Calculated properties

hydroxylated (-111) face of monoclinic-phase HfO₂ with singly coordinated OH at 2.3 nm⁻² and bridging OH at 2.3 nm⁻², band of the bend of OH bonded to two Hf (the lower in wavenumber of 2 such; one mode per cell) at the reacting site before the step OH* + aniline → NHPh* + H2O, 1.3 nm² supercell by GGA-PBEsol (remark: such values missed their lab check in r2SCAN+rVV10) → harmonic vibrational wavenumber ν̃ 1022 cm⁻¹
(2×1) Si(001) with H termination everywhere else, gain peak (mostly the Si-H stretch of SiH2 bonded to Cl and Ge) in the infrared difference spectrum (after less before, reacting groups only, field normal to the surface, 20 cm-1 line width) of the step SiH2Cl2(g) → SiH2Cl* + Cl* (at neighbouring atoms of two dimers in one row (bare Ge and bare Ge)), 2.4 nm² supercell by r2SCAN+rVV10 (remark: the product may have lower forms) → harmonic vibrational wavenumber ν̃ 2217 cm⁻¹
β-Si₃N₄ in P6₃/m, defect pair of Mg on the Si site and P on the Si site, charge 0, C1 symmetry, local vibrational mode: the only one, mainly a stretch of N-P by HSE06 at r2SCAN's lattice → ω_harm 1222 cm⁻¹
SiO₂(101) (α-cristobalite, 4.9 single silanols/nm²), band of the bend of OH bonded to Si (the lower in wavenumber of 2 such; one mode per cell) at the reacting site before the step O-H* + Hf(OMe)4 → O-Hf(OMe)3* + MeOH, 1.6 nm² supercell by rev-vdW-DF2 (remark: such values missed their lab check in r2SCAN+rVV10) → harmonic vibrational wavenumber ν̃ 911 cm⁻¹
α-Al₂O₃ in R-3c, defect pair of La on the Al site and H at an interstitial site, charge -1, C1 symmetry, local vibrational mode: the 3rd highest of 3 by r²SCAN → ω_harm 1231 cm⁻¹, harmonic frequency calculated in the 80-atom host supercell with one k-point 1232 cm⁻¹
diamond-cubic Ge in Fd-3m, defect pair of a Ga substitutional and a P substitutional, at the measured lattice, charge 0, C3v symmetry, local vibrational mode: the 2nd highest of 2 by r²SCAN → ω_harm 338 cm⁻¹, harmonic frequency calculated in the 64-atom host supercell with one k-point 340 cm⁻¹
hydroxylated (10-10)-oriented wurtzite ZnO surface with 3.0 × 10¹⁴ terminal OH, 3.0 × 10¹⁴ bridging OH and 3.0 × 10¹⁴ H₂O per cm², band of the antisymmetric O-H stretch of hydrogen-bonded OH2 bonded to Zn (4 modes per cell), 1.3 nm² supercell by rev-vdW-DF2 (remark: such values missed their lab check in r2SCAN+rVV10) → intensity-weighted harmonic frequency ΣI_iω_i/ΣI_i 2795 cm⁻¹
anatase TiO₂ in I4₁/amd, H at an interstitial site, charge +1, Cs symmetry, local vibrational mode: the highest of 2, mainly a stretch of O-H by PBEsol at r2SCAN's lattice → ω_harm 3409 cm⁻¹
gaseous Se(NH2), name: amidoselenium by ωB97X-D3(BJ) → harmonic frequency ω_1 (of 6 modes, lowest first) 144 cm⁻¹, harmonic frequency ω_2 (of 6 modes, lowest first) 806 cm⁻¹, harmonic frequency ω_3 (of 6 modes, lowest first) 950 cm⁻¹, harmonic frequency ω_4 (of 6 modes, lowest first) 1590 cm⁻¹, harmonic frequency ω_5 (of 6 modes, lowest first) 3610 cm⁻¹, harmonic frequency ω_6 (of 6 modes, lowest first) 3735 cm⁻¹
Cu2O in Pn-3m, interstitial H next to interstitial H, charge 0, C1 symmetry, local vibrational mode: the 3rd highest of 6 found about its light atoms by r²SCAN (remark: the structure may be metastable in r2SCAN; the defect has a further local mode, which wasn't calculated) → ω_harm 1256 cm⁻¹, harmonic vibrational frequency of the doubly deuterated defect (both H → D) 900 cm⁻¹
GaN(0001) with OH and H₂O coadsorbed in a 3:1 ratio and occupying all top-layer Ga sites, band of the torsion of OH bonded to Ga (the 2nd highest in wavenumber of 4 such; 2 modes per cell), 1.0 nm² supercell by rev-vdW-DF2 (remark: the slab has an unscreened polarization field) → intensity-weighted harmonic frequency ΣI_iω_i/ΣI_i 522 cm⁻¹